Compound	Symmetry	System	Theory	Remark	EA [eV]	experiment
HfSiO<sub>4</sub>(010) slab	Cmmm	9.8 Å thick film	DFT-PBE	-	5.56	-
HfSSe	-	sheet	DFT-PBE	-	4.97	-
Ta<sub>3</sub>N<sub>5</sub>(001) slab	Cmcm	5.1 Å thick film	DFT-PBEsol	-	4.45	-
PbSiC2	P3m1	(11-20) surface, 3.4 Å film	DFT-PBE	-	4.19	-
orthorhombic InS	Pnnm	(001) surface, 3.9 Å film	r²SCAN+D4	-	3.94	-
MgCdZn<sub>2</sub>Te<sub>4</sub>(010) slab	Cm	4.4 Å thick film	PBE0@PBE	-	2.51	-
Sc<sub>3</sub>In<sub>2</sub>N<sub>5</sub>(110) slab	I4/mmm	4.5 Å thick film	DFT (LDA)	-	3.88	-
Ba<sub>3</sub>P<sub>4</sub>(010) slab	Fdd2	13.8 Å thick film	HSE06@PBE	-	2.07	-
zinc-blende AlP	F-43m	(110) surface, 9.7 Å film	SCAN	-	4.59	-
MgGeP2	Pna21	(010) surface, 12.2 Å film	DFT-HSE06	-	3.80	-
Al2PAs	R3m	(11-20) surface, 6.0 Å film	SCAN	-	5.12	-
MgCl<sub>2</sub>	-	atomically thin sheet	rev-vdW-DF2	-	2.96	-
PaBr<sub>4</sub>(101) slab	I4<sub>1</sub>/amd	5.9 Å thick film	HSEsol	-	3.99	-
Ga<sub>2</sub>TeSe	Cm	atomically thin sheet, 1 monolayer	HSE06@PBE	doubtful	3.53	-
low cristobalite (SiO<sub>2</sub>)	-	(001) face, 7.0 Å thick film	rev-vdW-DF2	-	4.35	SiO2 (amorphous): electron affinity 0.9 eV (300 K, approximate)
6H-CdI<sub>2</sub>	P3m1	atomically thin sheet, 4-layer	DFT-HSE06	-	3.66	-